DFT results

intermetallic Ta₅MnRu₆ [Immm] was studied in DFT (r2SCAN), where its volume equals 15.4 Å³/atom.